Computed values

With HSE06, we obtain for the Hf_Ta defect (site 3 of 3) in Ta3TiVC5 (space group R3m) (1 of 12 replaced) (remark: doubtful: the cells may differ in a second way, such as a distortion that only some of them made, so their differences needn't come from the stated change) a mean density of states in a window of roughly ±0.4 eV centred on E_F of 0.234 states/eV per atom.